Task: estimate the CCSD(T) with measured sublimation enthalpies and rev-vdW-DF2's formation energy of the solid result for the overall reaction RuCl2(CO)3(g) + 4 Al(CH3)3(g) = RuAl2(s) + 2 Al(CH3)2Cl(g) + 3 CO(g) + 8 CH3(g).
Answer: reaction enthalpy at 298 K 9.96 eV

Q: What does ωB97X-D3(BJ) give for gaseous TeOF (name: fluorooxotellurium)?
A: The Te-O distance is 1.780 Å, the Te-F distance is 1.902 Å and the F-Te-O angle is 102 degrees.

Q: What does PBE0-D3(BJ) give for the gas-phase reaction SnCp2 → SnCp + Cp?
A: The shortest Sn-C distance to the leaving ligand in the reactant is 2.527 Å, the longest Sn-C distance to the leaving ligand in the reactant is 2.865 Å, the total Wiberg-Mayer bond order to the leaving ligand is 0.97, the Bader charge on the leaving ligand in the reactant is -0.51 e and the electronic dissociation energy to unrelaxed fragments is 311 kJ/mol.

Q: What does transition-state theory on r²SCAN+rVV10 give for HfCl4 adsorbed on a full inhibitor layer of hexanethiol (bound by HexSH → C6H13S* + ½ H2; 5.7 per nm²) on Ru(0001) (clean surface) (1.57 nm² supercell, gas pressure 10 Pa) (remark: not checked against measurements; with estimated vibrations)?
A: The log10 of the equilibrium fractional coverage by the intact molecule, ignoring reactions (250 °C) is -10.7.

Task: estimate the DFT-r2SCAN result for In-vacancy-assisted migration of In-site Y in bixbyite diindium trioxide (Ia-3, #206) (path: the lowest for long-range travel, charge -3) (remark: not checked against measurements).
Answer: migration barrier 2.36 eV

Q: What does r²SCAN with HSE06 band edges give for a B-for-N substitution in InAl7N8 (Cm, #8) (ordered alloy structure, 2a position with 4 bonds to Al averaging 1.94 Å in the host, μ − μ(element) = -2.55 eV for B and -0.2 eV for N) (remark: not checked against measurements)?
A: The formation energy with Fermi level at valence band top (charge +2) is 5.89 eV, the formation energy with Fermi level at valence band top (charge +1) is 7.09 eV, the formation energy with Fermi level at valence band top (charge 0) is 8.98 eV, the formation energy with Fermi level at valence band top (charge -1) is 11.67 eV, the formation energy with Fermi level at valence band top (charge -2) is 15.21 eV and the formation energy with Fermi level in mid gap is 8.98 eV.

Task: estimate the LAK on r²SCAN geometries result for an O atom (neighbours Zn at 2.05 Å (which has 4 O), In at 2.06 Å (5 O), In at 2.10 Å (4 O), Zn at 2.16 Å (5 O); 3.43 Å from the defect) at an O vacancy holding one H (charge 0; as H on metal; the missing O was bonded to 2 In and 1 Ga; nearest metals In at 1.9 Å, Ga at 2.0 Å, In at 2.2 Å, Zn at 3.9 Å and Zn at 3.9 Å) in amorphous InGaZnO4 with a low mass density of 5.53 g cm⁻³ (remark: not checked against measurements; a learned potential made the glass; this form is never the stable one in HSE06).
Answer: isotropic ¹⁷O hyperfine coupling -47.1 MHz, principal ¹⁷O hyperfine value (smallest in size) -35.7 MHz, principal ¹⁷O hyperfine value (middle in size) -36.2 MHz and principal ¹⁷O hyperfine value (largest in size) -69.5 MHz

Task: estimate the G0W0@r²SCAN + r²SCAN relaxation energies result for an Al interstitial in tetraboron carbide (Cm, #8) (remark: a lower state may be missing; the host's gap may be too narrow; not converged with the cell's size; not checked against measurements).
Answer: transition level above valence band (+1/-1) 2.66 eV and transition level above valence band (-1/-2) 3.43 eV

Task: estimate the PBEsol on r²SCAN geometries result for Sb on N's site at the intrinsic stacking fault on (111) in boron nitride (F-43m, #216) (q = 0) (remark: not checked against measurements).
Answer: segregation energy (on the site nearest the fault plane, negative if bound) -0.410 eV

Task: estimate the CCSD(T)//PBE0-D3(BJ) result for the gas-phase reaction CoCp(C2H4)2 + H2 → CoH(C2H4)2 + CpH (remark: not checked against measurements; a ground state's spin is unsure; a large T1 diagnostic).
Answer: reaction enthalpy at 298 K 227.7 kJ/mol

Q: What does DFT-r2SCAN give for an In atom (bonded to 5 O; 3.95 Å from the defect) at interstitial H (charge -1; as H on metal; nearest metals In at 1.7 Å, In at 2.4 Å, In at 3.1 Å, Zn at 3.3 Å and Zn at 3.6 Å) in amorphous In-Ga-Zn-O (In:Ga:Zn = 4:2:3) (remark: not checked against measurements; a learned potential made the glass; usually not the lowest form at this charge; without the cell's charged background, about 0.2 eV higher per unit of positive charge; with the core hole its sign may differ)?
A: The initial-state In 1s binding-energy shift (relative to its element's mean in the defect-free film) is 0.21 eV and the initial-state In 1s binding-energy shift (relative to the same atom without the defect) is -0.04 eV.

Task: estimate the r²SCAN+rVV10 result for one H2 molecule in methyl-terminated OSG (SiCOH) with Me/Si = 1.0 (Si22C22O33H66 cell) (diffusion bottleneck in a single cell, its center 1.74 Å from the closest atom of the guest-free glass, closest contact d(H···H) = 2.20 Å) (remark: the glass is a bond-switching model).
Answer: length of the hop over the barrier 4.1 Å, largest net move of an atom of the glass in the hop over the barrier 1.1 Å, barrier of that single hop from its shallower side (at coarser settings) 0.11 eV and barrier of that single hop from its deeper side (at coarser settings) 0.13 eV

Q: What does ωB97M-V//ωB97X-D3(BJ) give for gaseous SbClBr (name: bromochloroantimony) (remark: not checked against measurements)?
A: The vertical ionization energy is 8.33 eV, the adiabatic ionization energy is 8.24 eV and the vertical electron affinity is 1.72 eV.

Task: estimate the DFT-HSE06 result for a Cl-for-O substitution in anatase titanium(IV) oxide (remark: a further charge may be stable; this method missed its lab check).
Answer: highest stable charge 1 e and lowest stable charge 0.00 e

Task: estimate the RPA@PBEsol//r²SCAN+rVV10 result for AlMe2Cl on clean GaN(10-10) (molecularly adsorbed at 1.01 per nm²) (remark: not checked against measurements; counts from the monomer, though the vapour can be largely dimers; at best metastable, as a reacted form is lower in r2SCAN+rVV10).
Answer: adsorption energy (negative if bound) -2.67 eV

Task: estimate the DD-PBE0 on HSE06 geometries result for a F-for-O substitution in theta-aluminum(III) oxide (charge 0, spin 1/2, on the O site with 3 Al at a mean 1.79 Å, about Cs symmetry, nucleus: Al with 6 O at 1.84 to 2.01 Å, 3.23 Å from the atom with the most spin, mean of 2 alike) (remark: this charge is never the stable one; the sign means little, as η is near 1).
Answer: quadrupole coupling eQVzz/h of ²⁷Al 3.10 MHz

Q: What does r²SCAN + T-matrix and Boltzmann transport give for substitutional Al in diamond cubic elemental silicon (Fd-3m, #227) (charge state -1, free-carrier scattering neglected, defect concentration 1 × 10²⁰ cm⁻³) (remark: this method missed its lab check on dopants that give free carriers)?
A: The mean phonon-defect scattering rate (1 THz) is 0.018 ns⁻¹, the mean phonon-defect scattering rate (1.5 THz) is 0.094 ns⁻¹, the mean phonon-defect scattering rate (2 THz) is 0.33 ns⁻¹, the mean phonon-defect scattering rate (3 THz) is 3.3 ns⁻¹, the mean phonon-defect scattering rate (4 THz) is 40 ns⁻¹ and the mean phonon-defect scattering rate (6 THz) is 34 ns⁻¹.

Q: What does harmonic transition-state theory on rev-vdW-DF2 give for SiH2Cl2* dissociation into SiH2Cl* + Cl* on ScSi(010) (Sc/Si termination, c < a < b setting) (remark: this method missed its lab check on barriers; the program warned about an electronic state; it probably has a faster way to split; no saddle was found on the path)?
A: The log10 of the backward rate constant in s⁻¹ (300 °C, per site at unit coverages) is 5.9.

Task: estimate the transition-state theory on rev-vdW-DF2//r²SCAN+rVV10 result for the reaction O-H* + HfCp(NMe2)3 → O-Hf(C5H5)(NMe2)2* + HNMe2 (HfCp(NMe2)3 = (cyclopentadienyl)tris(dimethylamido)hafnium) at a full inhibitor layer of pivalic acid (bound by tBuCOOH + OH* → C5H9O2* + H2O; 3.3 per nm²), less one molecule per cell, on amorphous HfO2 with 6.7 OH per nm² (1.19 nm² cell, gas at 10 Pa) (remark: not checked against measurements; one patch of a glass that a learned potential made; with estimated vibrations).
Answer: log10 of the rate constant of the reaction from the adsorbed state in s⁻¹ (250 °C) -15.3

Q: What does harmonic transition-state theory on rev-vdW-DF2 give for Ni(PF3)(ads) → Ni(ads) + PF3(ads) on NiSi(111) with mixed Ni/Si termination (remark: this method missed its lab check on barriers)?
A: The log10 of the forward rate constant in s⁻¹ (200 °C) is 2.6, the log10 of the forward rate constant in s⁻¹ (300 °C) is 4.3, the log10 of the forward rate constant in s⁻¹ (400 °C) is 5.6 and the log10 of the backward rate constant in s⁻¹ (300 °C, per site at unit coverages) is 11.5.

Task: estimate the RPBE-D3//r²SCAN+rVV10 result for SiMe3(NMe2) adsorbed on hydroxylated β-Ga2O3(010), with 5.8 terminal OH and 5.8 bridging OH per nm² (molecularly adsorbed at 0.73 per nm²) (remark: not checked against measurements).
Answer: adsorption energy (negative if bound) -0.92 eV

Task: estimate the LAK result for NaSnS2 (R-3m, #166) (r2SCAN-relaxed structure) (remark: the lattice has imaginary phonons at 295 K in one or more functionals).
Answer: mean Fermi velocity 3.80 ×10⁵ m/s

Q: What does ωB97M(2)//PBE0-D3(BJ) give for the gas-phase reaction Zr(NEt2)(OMe)3 → Zr(OMe)3 + NEt2 (remark: not checked against measurements)?
A: The bond dissociation enthalpy at 298 K is 354.5 kJ/mol.

Q: What does r²SCAN on r²SCAN+rVV10 geometries give for an O atom (in C3H8ClOSi; bonded to H and Si; donating an H bond to O) of the adsorbed product of the step O-Si(nPr)Cl2* + H2O → O-Si(nPr)Cl(OH)* + HCl (earlier: Si(nPr)Cl3 binds at O-H and loses Cl as HCl) on OH-terminated amorphous SiO2 (4.1 OH nm⁻²) (surface coverage 0.69 nm⁻²) (remark: one small patch, and a learned potential made the glass; the surface is metastable, as it has a lower form; the product may have lower forms)?
A: The Bader charge of O (ground state) is -1.50 e, the Bader charge of O (with the core hole, counting its charge) is -1.03 e and the adsorbate's gain of Bader electrons with the core hole (which overstates the charge transfer) is 0.11.